When PH3 adsorbed on Si(100)-(2×1), with one F on each dimer atom (coverage 0.85 per nm², intact) is calculated with ωB97M-V//r²SCAN+rVV10 (remark: not checked against measurements), the adsorption energy E_ads (negative = exothermic) is -0.37 eV.

When MeOH adsorbed on amorphous SiO2 with 4.1 OH per nm² (coverage 0.69 × 10¹⁴ cm⁻², molecular state) is calculated with r²SCAN+rVV10 (remark: this method missed its lab check; one small patch, and a learned potential made the glass; the surface is metastable, as it has a lower form), the adsorption energy E_ads (negative = exothermic) is -0.89 eV.

When SiH3Cl precursor or reactant on an unpassivated α-Al2O3(0001) surface (coverage 0.73 × 10¹⁴ cm⁻², molecular state) is calculated with r²SCAN+rVV10 (remark: not checked against measurements; partly dissociated, with a bond stretched by over 18%; at best metastable, as a reacted form is lower in r2SCAN+rVV10; a bond of the surface opens), the adsorption energy E_ads (negative = exothermic) is -1.66 eV.

When Cl on the clean (001) surface of monoclinic HfO2 (coverage of 0.95 × 10¹⁴ cm⁻²) is calculated with RPBE-D3//r²SCAN+rVV10 (remark: not checked against measurements; the surface is metastable, as it has a lower form; a bond of the surface opens), the adsorption energy E_ads (negative = exothermic) is -1.83 eV and the adsorption energy relative to ½ Cl2 is -0.53 eV.

When RuO3 on I/Ru(0001) at an I precoverage of 5.9 atoms/nm² (in-plane cell area 1.02 nm²) is calculated with rev-vdW-DF2 (remark: this method missed its lab check on clean surfaces), the E_ads (negative if bound) is -2.90 eV and the coverage-induced change in adsorption energy from the clean surface (positive if weaker) is 2.03 eV.

We ran rev-vdW-DF2 on MoO2Cl* on Mo(111) (remark: this method missed its lab check) and found that its E_ads (negative if bound) is -6.96 eV and its formation energy relative to Mo(s), HCl(g), H2O(g) and H2(g) is -5.18 eV.